An O atom (bonded to 3 Si at 1.75 to 1.85 Å; 4.2 Å from the defect's centre; 0.6 Å into the amorphous SiO2 from the interface) at an O vacancy (charge +2; 1.7 Å into the amorphous SiO2 from the interface) in a stack of SiO2 layer on the 4H-SiC(11-20) surface was studied in r2SCAN ΔSCF on HSE06 geometries (remark: atoms' shifts narrowly missed their lab check; one small model of the interface; a bond of the stack has broken), where its core-level O 1s binding-energy shift (relative to the mean line inside the amorphous SiO2 without the defect) equals 1.77 eV.